gaseous Co(Me-amd)(C2H5) (Me-amd: N,N'-dimethylacetamidinate) was studied in PW6B95-D3(BJ)//ωB97X-D3(BJ) (remark: a ground state's spin is unsure), where its doublet-minus-quartet energy equals 20.2 kJ/mol. Within PW6B95-D3(BJ)//ωB97X-D3(BJ), gaseous Co(acac)(OOH) (acac: acetylacetonate) is found to have a doublet-minus-quartet energy of 29.0 kJ/mol. Within PW6B95-D3(BJ)//ωB97X-D3(BJ), gaseous Rh(CH3C(O)O)F5 (remark: the doublet is spin-contaminated, so the true gap may be twice this) is found to have a doublet-minus-quartet energy of 9.6 kJ/mol.